DFT-r2SCAN predicts that Hf7N8 (space group P-1) has a compression modulus of 250 GPa.
r²SCAN+rVV10 predicts that AgIn3As2Te2 (space group C2, No. 5) (elements: metals) has a lowest antisite pair formation energy of 0.17 eV.
DFT-r2SCAN predicts that MgIn14SnO24 (space group P-1, No. 2) has a formation energy of -1.90 eV/atom.
DFT-PBEsol gives Li3Nd3Te2O12 (space group Ia-3d, No. 230) a shear modulus μ of 66 GPa and a Young's modulus E of 168 GPa.
DFT-r2SCAN predicts that NbGaSi (space group Cmcm) has a weighted surface energy of the Wulff shape of 1.81 J m-2, a fractional area of the dominant set of symmetry-equivalent faces on the Wulff polyhedron of 25 %, a particle flatness (Wulff model) of 1.001, an elongation of the crystal's equilibrium form of 1.1, a Wulff shape sphericity Ψ of 0.96 and a formation energy of a 5-nanometer particle of -0.263 eV/atom.
r²SCAN+rVV10 gives Si4TeSe3 (space group Pmn21, No. 31) a formation energy of 0.16 eV/atom.
r²SCAN+rVV10 gives Nb7Fe6 (space group R-3m, No. 166) an elongation of the crystal's equilibrium form of 1.01, a particle flatness (Wulff model) of 1, a weighted surface energy of the Wulff shape of 2.92 J m-2, a formation energy of a 5-nanometer particle of 0.312 eV/atom and a Wulff shape sphericity Ψ of 0.98.
r²SCAN+rVV10 predicts that a (010) slab of InGa2AlO6 (space group P-1, No. 2) has a depth of the valence band maximum below the vacuum level in semilocal DFT of 6.79 eV and an electron affinity χ from a semilocal functional of 3.74 eV.
DFT-r2SCAN gives Dy2PdZn16 (space group R3m, No. 160) a volumetric mass density of 8.38 g/cm^3, an energy above the convex hull of competing phases of 0 meV/atom and a total density of states (TDOS) at EF of 0.33 per eV per atom.
a fit to the RPA's screening (on r²SCAN's bands) gives tricadmium silicate (space group P4/nmm, No. 129) an inverse screening length of 1.41 Å⁻¹.
DFT-r2SCAN gives the (010) surface of YGe3 (space group Cmcm) a surface energy γ of 0.94 J m-2.
RPBE predicts that a (01-12) slab of CoAuSn2 (space group P-3m1, No. 164) (nonmagnetic calculation) has a vacuum work function of 4.29 eV.